Simulation summary

RPBE//rev-vdW-DF2 gives Hf2Al3 (Fdd2) (remark: not checked against measurements) a Gibbs formation energy at 200 °C, harmonic phonons of -0.394 eV per atom, a Gibbs formation energy at 300 °C, harmonic phonons of -0.389 eV per atom and a Gibbs formation energy at 400 °C, harmonic phonons of -0.384 eV per atom.

r²SCAN+rVV10//rev-vdW-DF2 predicts that C11b tungsten silicide (remark: not checked against measurements) has a Gibbs formation energy at 200 °C, harmonic phonons of -0.323 eV per atom, a Gibbs formation energy at 300 °C, harmonic phonons of -0.321 eV per atom and a Gibbs formation energy at 400 °C, harmonic phonons of -0.320 eV per atom.

rev-vdW-DF2 predicts that Pd7P3 (R-3) (remark: not checked against measurements; counts from a falsely ferromagnetic state of an element) has a harmonic Gibbs free energy of formation at 200 °C from solid Pd and black phosphorus of -0.480 eV per atom, a harmonic Gibbs free energy of formation at 300 °C from solid Pd and black phosphorus of -0.484 eV per atom and a harmonic Gibbs free energy of formation at 400 °C from solid Pd and black phosphorus of -0.488 eV per atom.

optB88-vdW//rev-vdW-DF2 gives Zr7P4 (C2/m) (remark: not checked against measurements) a harmonic Gibbs free energy of formation at 200 °C from solid Zr and black phosphorus of -1.167 eV per atom, a harmonic Gibbs free energy of formation at 300 °C from solid Zr and black phosphorus of -1.161 eV per atom and a harmonic Gibbs free energy of formation at 400 °C from solid Zr and black phosphorus of -1.155 eV per atom.

optB88-vdW//rev-vdW-DF2 predicts that Rh7B3 (P63mc) (remark: not checked against measurements) has a Gibbs formation energy at 200 °C, harmonic phonons of -0.244 eV per atom, a Gibbs formation energy at 300 °C, harmonic phonons of -0.249 eV per atom and a Gibbs formation energy at 400 °C, harmonic phonons of -0.254 eV per atom.

optB88-vdW//rev-vdW-DF2 predicts that Ir4Si5 (P21/m) (remark: not checked against measurements) has a Gibbs formation energy at 200 °C, harmonic phonons of -0.580 eV per atom, a Gibbs formation energy at 300 °C, harmonic phonons of -0.580 eV per atom and a Gibbs formation energy at 400 °C, harmonic phonons of -0.580 eV per atom.

rev-vdW-DF2 gives Nb2P (Pmma) (remark: not checked against measurements) a harmonic Gibbs free energy of formation at 200 °C from solid Nb and black phosphorus of -0.819 eV per atom, a harmonic Gibbs free energy of formation at 300 °C from solid Nb and black phosphorus of -0.812 eV per atom and a harmonic Gibbs free energy of formation at 400 °C from solid Nb and black phosphorus of -0.805 eV per atom.

r²SCAN+rVV10//rev-vdW-DF2 predicts that CoZn13 (C2/m) (remark: not checked against measurements) has a Gibbs formation energy at 200 °C, harmonic phonons of -0.041 eV per atom, a Gibbs formation energy at 300 °C, harmonic phonons of -0.039 eV per atom and a Gibbs formation energy at 400 °C, harmonic phonons of -0.037 eV per atom.